Calculated properties

- monoclinic Rb3PaNp2Se6 in C2/m: r²SCAN+rVV10 Pa-site μ_spin magnitude (incl. SOC) 1.16 μ_B, Np-site μ_spin magnitude (incl. SOC) 3.64 μ_B, net spin magnetic moment including spin–orbit interaction 9.66 μB per formula unit
- orthorhombic CeZn3 in Pnma: DFT-r2SCAN (remark: metallic, and in good metals electrons carry most of the heat) bulk modulus divided by modulus of rigidity 2.07, longitudinal speed of sound 3.75 km/s, shear wave velocity 2.04 km/s, average elastic wave velocity vm 2.27 km/s, Debye temperature 252 K, minimum lattice thermal conductivity 0.61 W m-1 K-1